First-principles data

Ag1 Sc1 Se1 Sr1 Te2 (Cmcm) by PET-OMAD-S+D3(BJ) (machine-learned potential) (remark: without LO-TO splitting) → highest phonon wavenumber at q = 0 (without LO–TO splitting) 229 cm-1